DFT results

Task: estimate the CHGNet 0.3.0+D3(BJ) (machine-learned potential) result for InS (P-6m2) (on the lattice of InSe).
Answer: frequency of the lowest Γ-point optical mode (negative values denote imaginary frequencies) 13.32 1/cm

Task: estimate the MACE-MPA-0 (machine-learned potential) result for monoclinic Zn2GaAl3O8 (No. 8).
Answer: frequency of the lowest Γ-point optical mode (negative values denote imaginary frequencies) 110.7 1/cm

Task: estimate the MACE-MPA-0 (machine-learned potential) result for orthorhombic Sn2ZrSiO6 (No. 38).
Answer: frequency of the lowest Γ-point optical mode (negative values denote imaginary frequencies) -50.25 1/cm

Q: What does PET-MAD-S 1.6 (machine-learned potential) give for Pb3CGe2 (Cm)?
A: The frequency of the lowest Γ-point optical mode (negative values denote imaginary frequencies) is 25.96 1/cm.

Task: estimate the DFT-PBE result for rhombohedral TaNbC2 (No. 166).
Answer: frequency of the lowest Γ-point optical mode (negative values denote imaginary frequencies) 97.93 1/cm

Q: What does PET-OMat-S (machine-learned potential) give for monoclinic ZrNb7N8 (No. 10)?
A: The frequency of the lowest Γ-point optical mode (negative values denote imaginary frequencies) is -171.3 1/cm.

Q: What does GFN1-xTB (tight binding) give for orthorhombic Ge5Si (No. 44)?
A: The frequency of the lowest Γ-point optical mode (negative values denote imaginary frequencies) is 64.66 1/cm.

Task: estimate the DFT-r2SCAN result for MoSi2-type AlAu2.
Answer: frequency of the lowest Γ-point optical mode (negative values denote imaginary frequencies) 86.22 1/cm

Task: estimate the PET-MAD-S 1.6+D3(BJ) (machine-learned potential) result for wurtzite indium nitride (-1.5% biaxial strain in the (10-10) plane).
Answer: frequency of the lowest Γ-point optical mode (negative values denote imaginary frequencies) 86.51 1/cm

Task: estimate the PW91 result for tetragonal In2Te5 (diindium pentatelluride) (No. 87).
Answer: frequency of the lowest Γ-point optical mode (negative values denote imaginary frequencies) 45.89 1/cm

Q: What does MACE-MPA-0 (machine-learned potential) give for Mg2SSe (P4/mmm)?
A: The frequency of the lowest Γ-point optical mode (negative values denote imaginary frequencies) is 88.53 1/cm.

Q: What does SevenNet-0 (machine-learned potential) give for hexagonal TiAl (titanium aluminide) (No. 187) (at 4 GPa)?
A: The frequency of the lowest Γ-point optical mode (negative values denote imaginary frequencies) is 138.8 1/cm.

Task: estimate the DFT-PBEsol result for tetragonal Ti2CO2 (No. 119) (at 3 GPa).
Answer: frequency of the lowest Γ-point optical mode (negative values denote imaginary frequencies) 155.9 1/cm

Task: estimate the PET-MAD-S 1.6 (machine-learned potential) result for monoclinic TiNb2TaC4 (No. 10) (+3.6% uniaxial strain along [010], other dimensions held).
Answer: frequency of the lowest Γ-point optical mode (negative values denote imaginary frequencies) 90.42 1/cm

Q: What does DFT-PBEsol give for BiPb2TaO6 (Fm-3m)?
A: The frequency of the lowest Γ-point optical mode (negative values denote imaginary frequencies) is -212.7 1/cm.

Task: estimate the DFT-PBE result for tetragonal RbSrClI2 (No. 123) (at 4 GPa).
Answer: frequency of the lowest Γ-point optical mode (negative values denote imaginary frequencies) -53.02 1/cm, average ε∞ 3.173, directionally averaged long-wavelength refractive index 1.781 and extraordinary minus ordinary refractive index -0.076

Q: What does DFT-PBE give for an isolated sheet of WTe2 (tungsten ditelluride) (+0.8% uniaxial strain in its plane, at right angles to a shortest lattice vector)?
A: The frequency of the lowest Γ-point optical mode (negative values denote imaginary frequencies) is 117.6 1/cm.

Q: What does DFT-PBE give for cubic Pd2AgBi (No. 225)?
A: The frequency of the lowest Γ-point optical mode (negative values denote imaginary frequencies) is 100.4 1/cm.

Q: What does SevenNet-0 (machine-learned potential) give for rhombohedral Mn2PBr (No. 166) (remark: not the ground state)?
A: The frequency of the lowest Γ-point optical mode (negative values denote imaginary frequencies) is 25.50 1/cm.

Task: estimate the DFT-r2SCAN result for cubic NbRu2Al (No. 225).
Answer: frequency of the lowest Γ-point optical mode (negative values denote imaginary frequencies) 206.5 1/cm

Task: estimate the PBE+U result for trigonal SnO2 (tin dioxide) (No. 154).
Answer: frequency of the lowest Γ-point optical mode (negative values denote imaginary frequencies) 86.04 1/cm

Task: estimate the MACE-MPA-0+D3(BJ) (machine-learned potential) result for trigonal LaInTe3 (No. 156).
Answer: frequency of the lowest Γ-point optical mode (negative values denote imaginary frequencies) 30.68 1/cm

Task: estimate the PBE+D3(BJ) result for matlockite-type bismuth oxychloride (+1.5% uniaxial strain along [110]).
Answer: frequency of the lowest Γ-point optical mode (negative values denote imaginary frequencies) 67.01 1/cm

Q: What does DFT-PBEsol give for an isolated sheet of SnGeTe2?
A: The frequency of the lowest Γ-point optical mode (negative values denote imaginary frequencies) is 45.57 1/cm.